Compound & Symmetry & Case & Functional & Remark & Result \\
\hline
monoclinic CuH₆N₂Br & C2/c, No. 15 & Ge_{N} center, 1 of 12 replaced & r²SCAN0 & doubtful & total spin magnetic moment of the cell 0.000 μ_B; largest local magnetic moment (spin contribution) 0.155 μ_B \\
tetragonal CsK₄CuO₂Se & P4/mmm, No. 123 & Zn_{Cu} center, 1 of 4 replaced & optPBE-vdW & doubtful: the moment doesn't fit the electron count, so bands are partly filled on this k-mesh & total spin magnetic moment of the cell 0.750 μ_B; largest local magnetic moment (spin contribution) 0.032 μ_B \\
CrAg3S4 & I-42m & Sb substituting for S, 1 in 16 & hybrid DFT (HSE06) & - & total spin magnetic moment of the cell 5.872 μ_B; largest local magnetic moment (spin contribution) 2.189 μ_B \\
Cu4Ga3AlO8 & P2/m & neutral Ga vacancy (site 1 of 3), 32-atom cell & optB88-vdW & - & total spin magnetic moment of the cell 3 μ_B; largest local magnetic moment (spin contribution) 0.282 μ_B \\
MgCd2SSe2 & Cm & Bi substituting for Se (site 4 of 4), 1 in 12 & DFT (r2SCAN) & - & total spin magnetic moment of the cell 1 μ_B; largest local magnetic moment (spin contribution) 0.296 μ_B \\
hexagonal CaP & P-62m, No. 189 & Pb_{P} center (site 1 of 2), 1 of 18 replaced & DFT-PBEsol & doubtful & total spin magnetic moment of the cell 0.499 μ_B; largest local magnetic moment (spin contribution) 0.062 μ_B \\
delafossite ScCuO₂ & R-3m, No. 166 & As_{O} center, 12.5% As doping & LDA+U & - & total spin magnetic moment of the cell 1 μ_B; largest local magnetic moment (spin contribution) 0.311 μ_B \\
CaNi4O8 & R-3m & S substituting for O (site 1 of 2), 1 in 16 & DFT (r2SCAN) & - & total spin magnetic moment of the cell 3.962 μ_B; largest local magnetic moment (spin contribution) 1.689 μ_B \\
monoclinic In₄GaAl₃N₈ & Cm, No. 8 & neutral V_{N} center (site 6 of 8), periodic cell with 32 atoms & r²SCAN+rVV10 & doubtful & total spin magnetic moment of the cell 0.250 μ_B; largest local magnetic moment (spin contribution) 0.028 μ_B \\
Sr2AuBiO6 & C2/m & neutral Au vacancy, 50-atom cell & DFT (r2SCAN) & - & total spin magnetic moment of the cell 3 μ_B; largest local magnetic moment (spin contribution) 0.604 μ_B \\
langasite-type Ba₃Ga₃Si₂NbO₁₄ & - & Al_{Si} center, 1 of 4 replaced & DFT (r2SCAN) & - & total spin magnetic moment of the cell 1 μ_B; largest local magnetic moment (spin contribution) 0.346 μ_B \\
cubic Ra₂IrNiO₆ & Fm-3m, No. 225 & Cu_{Ni} center, 1 of 4 replaced & mBEEF & doubtful: the moment doesn't fit the electron count, so bands are partly filled on this k-mesh & total spin magnetic moment of the cell 18.84 μ_B; largest local magnetic moment (spin contribution) 1.713 μ_B \\
InAl3PAs3 & Pmm2 & Mg substituting for In, 1 in 4 & DFT (r2SCAN) & doubtful & total spin magnetic moment of the cell 0.225 μ_B; largest local magnetic moment (spin contribution) 0.074 μ_B \\
rhombohedral Ba₆Os₂N₆O & R-3, No. 148 & neutral Oᵢ center, periodic cell with 30 atoms & HSE03 & - & total spin magnetic moment of the cell 4.006 μ_B; largest local magnetic moment (spin contribution) 0.425 μ_B \\
Ba2Ta2O7 & C2/m & neutral Ta vacancy, 33-atom cell & vdW-DF & - & total spin magnetic moment of the cell 1 μ_B; largest local magnetic moment (spin contribution) 0.404 μ_B \\
tetragonal AgInSiSe₄ & I-4, No. 82 & Hf_{In} center, 1 of 5 replaced & DFT-PBEsol & - & total spin magnetic moment of the cell 0.926 μ_B; largest local magnetic moment (spin contribution) 0.327 μ_B \\
cubic Sc₄C₃ & I-43d, No. 220 & Pb_{Sc} center, 1 of 16 replaced & SCAN & - & total spin magnetic moment of the cell 0.990 μ_B; largest local magnetic moment (spin contribution) 0.104 μ_B \\
trigonal RbFeS₂O₈ & P-3, No. 147 & F_{O} center (4-fold site), 1 of 24 replaced & DFT (r2SCAN) & not the ground state & total spin magnetic moment of the cell 14 μ_B; largest local magnetic moment (spin contribution) 3.941 μ_B \\
cubic K₂NaCoN₆O₁₂ & Fm-3, No. 202 & neutral Co_{N} center, periodic cell with 44 atoms & PBEsol+SOC & - & total spin magnetic moment of the cell 1.998 μ_B; largest local magnetic moment (spin contribution) 1.335 μ_B; maximum absolute m_orb over all atomic sites 0.006 μ_B \\
HMnCl₃ & - & In_{Mn} center in a sheet, 1 of 6 replaced & DFT (LDA) & not the ground state; doubtful & total spin magnetic moment of the cell 24 μ_B; largest local magnetic moment (spin contribution) 4.789 μ_B \\
chalcopyrite CuGaTe2 & I-42d & Hf substituting for Cu, 1 in 8 & DFT-PBEsol & doubtful: the moment doesn't fit the electron count, so bands are partly filled on this k-mesh & total spin magnetic moment of the cell 1.222 μ_B; largest local magnetic moment (spin contribution) 0.361 μ_B \\
rhombohedral ScZnGaO₄ & R3m, No. 160 & neutral V_{Zn} center, periodic cell with 28 atoms & DFT (r2SCAN) & - & total spin magnetic moment of the cell 2 μ_B; largest local magnetic moment (spin contribution) 0.488 μ_B \\
orthorhombic MgGeN2 & Pna21 & Ag substituting for Mg, 1 in 8 & DFT (r2SCAN) & - & total spin magnetic moment of the cell 1 μ_B; largest local magnetic moment (spin contribution) 0.264 μ_B \\
tetragonal BeO & P4₂/mnm, No. 136 & Pt_{Be} center, 3.12% Pt doping & rev-vdW-DF2 & - & total spin magnetic moment of the cell 1.999 μ_B; largest local magnetic moment (spin contribution) 1.204 μ_B \\